First-principles data

Ca₂AgAlS₄ (I4̄2m) by r2SCAN meta-GGA => calculated band gap 2.44 eV
TiCuAl6 (Fm-3m) by SCAN => volume 15.1 Å³ per atom